| Compound | Symmetry | Case | Method | Summed spin population Σρ(Ga) [electrons] | Summed spin population Σρ(In) [electrons] | Summed spin population Σρ(N) [electrons] | Summed spin population Σρ(O) [electrons] | Summed spin population Σρ(Zn) [electrons] |
|---|---|---|---|---|---|---|---|---|
| InGaZnO4 | P2/m | oxygen-site nitrogen, Ga/Zn row ordering, 0 charge state, spin-1/2, at the oxygen site with 2 Ga and 2 Zn neighbors at 2.03 Å on average, near-Cs symmetry | HSE06 | -0.01 | 0.00 | 0.84 | 0.15 | 0.02 |